Calculated properties

LAK on r2SCAN geometries run on low-density non-crystalline InGaZnO₄ (mass density 5.24 g/cm³), O atom (neighbours Zn at 2.08 Å (which has 4 O), In at 2.16 Å (5 O), In at 2.17 Å (3 O), In at 2.28 Å (6 O); 3.81 Å from the defect) at an O vacancy holding one H (charge -1; as H on metal; the missing O was bonded to 2 In, 1 Ga and 1 Zn; nearest metals Zn at 1.8 Å, Ga at 1.9 Å, In at 2.0 Å, In at 2.6 Å and In at 3.8 Å) (remark: such values missed their lab check; a learned potential made the glass; it may ionize in a larger cell; metals trap two of the electrons, and in HSE06 such forms are almost never as stable as charge +1) finished: electric quadrupole coupling constant C_Q of the O-17 nucleus = -2.39 MHz, asymmetry η_Q of the quadrupole coupling tensor = 0.75